## CH3O(ads) → HCHO(ads) + H(ads) on Si-terminated tetragonal MoSi2(112)
harmonic transition-state theory on r2SCAN+rVV10//rev-vdW-DF2 results
remark: the same calculation in rev-vdW-DF2 missed its lab check on barriers
log10(kf/s⁻¹) at 200 °C: -5.9
log10(kf/s⁻¹) at 300 °C: -2.7
log10(kf/s⁻¹) at 400 °C: -0.4
log10 of the reverse reaction rate per site in s⁻¹ at unit coverages and 300 °C: 0.3

## the reaction Rh(CH3CH(CH2)CH3)F2* → Rh(CH3CH(CH2)CH3)F* + F* on Al/Rh-terminated RhAl(110)
harmonic transition-state theory on RPBE//rev-vdW-DF2 results
remark: further bonds break past the saddle
log10(kf/s⁻¹) at 200 °C: 7.9
log10(kf/s⁻¹) at 300 °C: 8.8
log10(kf/s⁻¹) at 400 °C: 9.4
log10 of the reverse reaction rate per site in s⁻¹ at unit coverages and 300 °C: 7.4

## elementary step SiF2I2* + * → SiF2I* + I* on Mo3Si(110) with Si termination
harmonic transition-state theory on RPBE//rev-vdW-DF2 results
remark: the barrier may be too low, as DFT didn't follow the whole path
log10(kf/s⁻¹) at 200 °C: 12.2
log10(kf/s⁻¹) at 300 °C: 12.2
log10(kf/s⁻¹) at 400 °C: 12.2
log10 of the reverse reaction rate per site in s⁻¹ at unit coverages and 300 °C: 5.8
log10 of the fraction of gas-phase collisions with the surface that lead to reaction at 300 °C: -0.8

## elementary step SiH2F2* + * → SiHF2* + H* on CoSi2(111) with Si termination
harmonic transition-state theory on rev-vdW-DF2 results
remark: this method missed its lab check on barriers; the saddle is mainly another motion than the bond's breaking
log10(kf/s⁻¹) at 200 °C: 8.2
log10(kf/s⁻¹) at 300 °C: 8.8
log10(kf/s⁻¹) at 400 °C: 9.3
log10 of the reverse reaction rate per site in s⁻¹ at unit coverages and 300 °C: 1.4
log10 of the fraction of gas-phase collisions with the surface that lead to reaction at 300 °C: -4.6

## scission of surface-bound Ti(NH2)I2 into surface-bound TiI2 and NH2 on the N/Ti termination of TiN(100)
harmonic transition-state theory on rev-vdW-DF2 results
remark: this method missed its lab check on barriers
log10(kf/s⁻¹) at 200 °C: -2.2
log10(kf/s⁻¹) at 300 °C: 0.4
log10(kf/s⁻¹) at 400 °C: 2.3
log10 of the reverse reaction rate per site in s⁻¹ at unit coverages and 300 °C: 10.9

## reaction Zr(N(CH3)2)* → Zr(CH3NCH2)* + H* on Si-terminated ZrSi2(021) (axes c < a < b)
harmonic transition-state theory on rev-vdW-DF2 results
remark: this method missed its lab check on barriers; the barrier may be too low, as DFT didn't follow the whole path
log10(kf/s⁻¹) at 200 °C: 3.8
log10(kf/s⁻¹) at 300 °C: 5.2
log10(kf/s⁻¹) at 400 °C: 6.3
log10 of the reverse reaction rate per site in s⁻¹ at unit coverages and 300 °C: 7.4

## reaction Rh(Me-amd)* → Rh(CH3NC(CH3)NCH2)* + H* on Rh(111), Me-amd: N,N'-dimethylacetamidinate
harmonic transition-state theory on RPBE//rev-vdW-DF2 results
log10(kf/s⁻¹) at 200 °C: 5.3
log10(kf/s⁻¹) at 300 °C: 6.6
log10(kf/s⁻¹) at 400 °C: 7.5
log10 of the reverse reaction rate per site in s⁻¹ at unit coverages and 300 °C: 5.6

## the reaction IrI3* → IrI2* + I* on Al/Ir-terminated IrAl(110)
harmonic transition-state theory on optB88-vdW//rev-vdW-DF2 results
remark: the same calculation in rev-vdW-DF2 missed its lab check on barriers
log10(kf/s⁻¹) at 200 °C: 11.9
log10(kf/s⁻¹) at 300 °C: 11.9
log10(kf/s⁻¹) at 400 °C: 12.0
log10 of the reverse reaction rate per site in s⁻¹ at unit coverages and 300 °C: 8.5

## dissociation of adsorbed cyclo[CCCHCHCHCH] into cyclo[CCCCHCHCH]* and H* on Ir(111)
harmonic transition-state theory on optB88-vdW//rev-vdW-DF2 results
remark: the same calculation in rev-vdW-DF2 missed its lab check on barriers
log10(kf/s⁻¹) at 200 °C: 1.6
log10(kf/s⁻¹) at 300 °C: 3.6
log10(kf/s⁻¹) at 400 °C: 5.0
log10 of the reverse reaction rate per site in s⁻¹ at unit coverages and 300 °C: 8.4

## the reaction MoO2Br2* + H* → MoO2Br* + HBr* on Mo(110) precovered with 5.3 H per nm², 1.12 nm² cell
harmonic transition-state theory on RPBE//rev-vdW-DF2 results
remark: it may split as it lands; no saddle, and the path may rise further; may be too fast, as any rise to the separated fragments isn't counted
base-10 logarithm of the per-site forward rate constant in s⁻¹ at 200 °C and unit coverages: -11.3
base-10 logarithm of the per-site forward rate constant in s⁻¹ at 300 °C and unit coverages: -6.9
base-10 logarithm of the per-site forward rate constant in s⁻¹ at 400 °C and unit coverages: -3.8

## reaction Si(CH3)2(N(C(CH3)(NCH3))(CH3))* → Me-amd* + Si(CH3)2* on Ru(0001), Me-amd: N,N'-dimethylacetamidinate
harmonic transition-state theory on RPBE//rev-vdW-DF2 results
log10(kf/s⁻¹) at 200 °C: 12.0
log10(kf/s⁻¹) at 300 °C: 12.4
log10(kf/s⁻¹) at 400 °C: 12.6
log10 of the reverse reaction rate per site in s⁻¹ at unit coverages and 300 °C: 5.3

## reaction Ti(N(CH3)2)3(Cp)* → Ti(N(CH3)2)3* + (Cp)* on Al-terminated Al3Ti(110)
harmonic transition-state theory on r2SCAN+rVV10//rev-vdW-DF2 results
remark: the same calculation in rev-vdW-DF2 missed its lab check on barriers; the barrier may be too low, as DFT didn't follow the whole path; DFT didn't follow the whole path
log10(kf/s⁻¹) at 200 °C: 0.9
log10(kf/s⁻¹) at 300 °C: 3.1
log10(kf/s⁻¹) at 400 °C: 4.7
log10 of the reverse reaction rate per site in s⁻¹ at unit coverages and 300 °C: -6.0
log10 of the fraction of gas-phase collisions with the surface that lead to reaction at 300 °C: -7.4

## reaction CH3CH2CH2C* → CH3CH2CHC* + H* on Ru/Si-terminated CsCl-type RuSi(110)
harmonic transition-state theory on rev-vdW-DF2 results
remark: this method missed its lab check on barriers
log10(kf/s⁻¹) at 200 °C: 10.4
log10(kf/s⁻¹) at 300 °C: 10.8
log10(kf/s⁻¹) at 400 °C: 11.1
log10 of the reverse reaction rate per site in s⁻¹ at unit coverages and 300 °C: 9.2

## elementary reaction CH3OH* → CH3* + OH* on the Sc–Si termination of ScSi(010) (indices for a cell with c < a < b)
harmonic transition-state theory on RPBE//rev-vdW-DF2 results
remark: the program warned about an electronic state
log10(kf/s⁻¹) at 200 °C: 3.5
log10(kf/s⁻¹) at 300 °C: 5.1
log10(kf/s⁻¹) at 400 °C: 6.2
log10 of the reverse reaction rate per site in s⁻¹ at unit coverages and 300 °C: -11.6

## SiH2F(ads) → SiH2(ads) + F(ads) on C54-TiSi2(131) (Si/Ti termination, a < b < c)
harmonic transition-state theory on RPBE//rev-vdW-DF2 results
log10(kf/s⁻¹) at 200 °C: 11.7
log10(kf/s⁻¹) at 300 °C: 11.9
log10(kf/s⁻¹) at 400 °C: 12.1
log10 of the reverse reaction rate per site in s⁻¹ at unit coverages and 300 °C: 6.2

## CH3NC(CH2)NCH3* dissociation to CH3NC(CH2)NCH2* + H* on Si-terminated RhSi(011), a MnP-type structure indexed with b < a < c
harmonic transition-state theory on r2SCAN+rVV10//rev-vdW-DF2 results
remark: the same calculation in rev-vdW-DF2 missed its lab check on barriers
log10(kf/s⁻¹) at 200 °C: 3.0
log10(kf/s⁻¹) at 300 °C: 4.7
log10(kf/s⁻¹) at 400 °C: 5.8
log10 of the reverse reaction rate per site in s⁻¹ at unit coverages and 300 °C: 8.7

## reaction IrH(PF3)2* → IrH(PF3)* + PF3* on Si-terminated IrSi(011) (axes b < a < c)
harmonic transition-state theory on RPBE//rev-vdW-DF2 results
log10(kf/s⁻¹) at 200 °C: -1.5
log10(kf/s⁻¹) at 300 °C: 1.2
log10(kf/s⁻¹) at 400 °C: 3.1
log10 of the reverse reaction rate per site in s⁻¹ at unit coverages and 300 °C: 3.5

## the reaction SiH4* + Cl* → SiH3* + HCl* on Si-terminated TiSi(210) (axes b < c < a)
harmonic transition-state theory on rev-vdW-DF2 results
remark: this method missed its lab check on barriers; only an estimate, as no saddle converged
base-10 logarithm of the per-site forward rate constant in s⁻¹ at 200 °C and unit coverages: 0.2
base-10 logarithm of the per-site forward rate constant in s⁻¹ at 300 °C and unit coverages: 2.7
base-10 logarithm of the per-site forward rate constant in s⁻¹ at 400 °C and unit coverages: 4.5
log10 of the reverse reaction rate per site in s⁻¹ at unit coverages and 300 °C: 12.0

## CH3O* → HCHO* + H* on the Al-terminated θ-CuAl2(001) surface
harmonic transition-state theory on optB88-vdW//rev-vdW-DF2 results
remark: the same calculation in rev-vdW-DF2 missed its lab check on barriers
log10(kf/s⁻¹) at 200 °C: -4.2
log10(kf/s⁻¹) at 300 °C: -1.4
log10(kf/s⁻¹) at 400 °C: 0.5
log10 of the reverse reaction rate per site in s⁻¹ at unit coverages and 300 °C: -0.7

## elementary step *Al(CH3CH(CH2)CH3)Cl2 → *Al(CH3CH(CH2)CH3)Cl + *Cl on Al3Sc(111) (Al/Sc-terminated)
harmonic transition-state theory on RPBE//rev-vdW-DF2 results
log10(kf/s⁻¹) at 200 °C: 11.7
log10(kf/s⁻¹) at 300 °C: 11.8
log10(kf/s⁻¹) at 400 °C: 11.9
log10 of the reverse reaction rate per site in s⁻¹ at unit coverages and 300 °C: 9.4
log10 of the fraction of gas-phase collisions with the surface that lead to reaction at 300 °C: -1.2

## reaction Mo((CH3)3CN)N* → Mo((CH3)3CN)* + N* on Mo/N-terminated β-Mo2N(001)
harmonic transition-state theory on optB88-vdW//rev-vdW-DF2 results
remark: the same calculation in rev-vdW-DF2 missed its lab check on barriers; the program warned about an electronic state
log10(kf/s⁻¹) at 200 °C: 1.9
log10(kf/s⁻¹) at 300 °C: 3.9
log10(kf/s⁻¹) at 400 °C: 5.3
log10 of the reverse reaction rate per site in s⁻¹ at unit coverages and 300 °C: 6.5

## SiH3SiH* → SiH3* + SiH* on Si-terminated tetragonal WSi2(112)
harmonic transition-state theory on rev-vdW-DF2 results
remark: this method missed its lab check on barriers
log10(kf/s⁻¹) at 200 °C: 6.2
log10(kf/s⁻¹) at 300 °C: 7.4
log10(kf/s⁻¹) at 400 °C: 8.1
log10 of the reverse reaction rate per site in s⁻¹ at unit coverages and 300 °C: 4.8

## SiBr2N(CH3)2* → N(CH3)2* + SiBr2* on Si-terminated NbSi2(10-12)
harmonic transition-state theory on RPBE//rev-vdW-DF2 results
log10(kf/s⁻¹) at 200 °C: 9.0
log10(kf/s⁻¹) at 300 °C: 9.8
log10(kf/s⁻¹) at 400 °C: 10.3
log10 of the reverse reaction rate per site in s⁻¹ at unit coverages and 300 °C: 10.6

## *SiHN(C(CH3)(NCH3))(CH3) → *SiN(C(CH3)(NCH3))(CH3) + *H on δ-Ni2Si(100) (Ni-term., b < a < c)
harmonic transition-state theory on optB88-vdW//rev-vdW-DF2 results
remark: the same calculation in rev-vdW-DF2 missed its lab check on barriers; the surface itself rearranges
log10(kf/s⁻¹) at 200 °C: 13.0
log10(kf/s⁻¹) at 300 °C: 13.1
log10(kf/s⁻¹) at 400 °C: 13.1
log10 of the reverse reaction rate per site in s⁻¹ at unit coverages and 300 °C: 12.2

## CH2NCH2* → CH2N* + CH2* on Si-terminated NiSi2(111)
harmonic transition-state theory on RPBE//rev-vdW-DF2 results
log10(kf/s⁻¹) at 200 °C: 2.6
log10(kf/s⁻¹) at 300 °C: 4.7
log10(kf/s⁻¹) at 400 °C: 6.2
log10 of the reverse reaction rate per site in s⁻¹ at unit coverages and 300 °C: 3.3

## Ni(CH2CHCH2)2* + H* → Ni(CH2CHCH2)* + CH3CHCH2* on NiSi(111) (Ni/Si termination)
harmonic transition-state theory on rev-vdW-DF2 results
remark: this method missed its lab check on barriers; a much lower path may exist
base-10 logarithm of the per-site forward rate constant in s⁻¹ at 200 °C and unit coverages: -2.4
base-10 logarithm of the per-site forward rate constant in s⁻¹ at 300 °C and unit coverages: 0.4
base-10 logarithm of the per-site forward rate constant in s⁻¹ at 400 °C and unit coverages: 2.3
log10 of the reverse reaction rate per site in s⁻¹ at unit coverages and 300 °C: -8.2

## surface dissociation step HfHNCl* + * → HfHN* + Cl* on Hf/N-terminated HfN(100)
harmonic transition-state theory on r2SCAN+rVV10//rev-vdW-DF2 results
remark: the same calculation in rev-vdW-DF2 missed its lab check on barriers; the program warned about an electronic state
log10(kf/s⁻¹) at 200 °C: 4.0
log10(kf/s⁻¹) at 300 °C: 5.5
log10(kf/s⁻¹) at 400 °C: 6.6
log10 of the reverse reaction rate per site in s⁻¹ at unit coverages and 300 °C: 9.0

## TiI4* + AlCl2* ⟶ AlCl2I* + TiI3* step at the Al-terminated γ-TiAl (110) slab
harmonic transition-state theory on r2SCAN+rVV10//rev-vdW-DF2 results
remark: the same calculation in rev-vdW-DF2 missed its lab check on barriers; the energy of spin polarization is rev-vdW-DF2's; an adsorbed state has a lower form, perhaps behind a barrier; DFT didn't follow the whole path; the slab's lower magnetic state isn't used
base-10 logarithm of the per-site forward rate constant in s⁻¹ at 200 °C and unit coverages: 11.4
base-10 logarithm of the per-site forward rate constant in s⁻¹ at 300 °C and unit coverages: 11.5
base-10 logarithm of the per-site forward rate constant in s⁻¹ at 400 °C and unit coverages: 11.6

## surface dissociation step SiH2Cl2* + * → SiHCl2* + H* on Si/Ti-terminated Ti5Si3(0001)
harmonic transition-state theory on rev-vdW-DF2 results
remark: this method missed its lab check on barriers; the program warned about an electronic state; the saddle has no imaginary mode on a rigid slab; it probably has a faster way to split
log10(kf/s⁻¹) at 200 °C: 9.0
log10(kf/s⁻¹) at 300 °C: 9.7
log10(kf/s⁻¹) at 400 °C: 10.2
log10 of the reverse reaction rate per site in s⁻¹ at unit coverages and 300 °C: -1.1

## bond scission in Ta(CH3O)(NH3)* to give Ta(CH3O)* and NH3* on the N-terminated ε-TaN(10-11) slab
harmonic transition-state theory on optB88-vdW//rev-vdW-DF2 results
remark: the same calculation in rev-vdW-DF2 missed its lab check on barriers
log10(kf/s⁻¹) at 200 °C: 6.3
log10(kf/s⁻¹) at 300 °C: 7.5
log10(kf/s⁻¹) at 400 °C: 8.3
log10 of the reverse reaction rate per site in s⁻¹ at unit coverages and 300 °C: 3.2

## surface dissociation step SiClN(CH3)2* + * → SiN(CH3)2* + Cl* on Co/Si-terminated CoSi(100)
harmonic transition-state theory on RPBE//rev-vdW-DF2 results
remark: the saddle has no imaginary mode on a rigid slab; an earlier saddle may be higher
log10(kf/s⁻¹) at 200 °C: 9.4
log10(kf/s⁻¹) at 300 °C: 10.2
log10(kf/s⁻¹) at 400 °C: 10.7